DFT results

Task: estimate the HSE06 result for a Nb dopant on a Zr site in monoclinic ZrO2 (charge 0, spin 1/2, about C1 symmetry, nucleus: Zr with 7 O at 2.05 to 2.28 Å, 3.43 Å from the atom with the most spin) (remark: hardly checked against measurements for such a metal; the isotropic part is numerically unsure by about 3 MHz; the isotropic part lacks core polarization).
Answer: smallest-magnitude principal value of the ⁹¹Zr hyperfine tensor -11.8 MHz, ⁹¹Zr principal hyperfine coupling constant of intermediate magnitude -13.0 MHz and largest-magnitude principal value of the ⁹¹Zr hyperfine tensor -14.2 MHz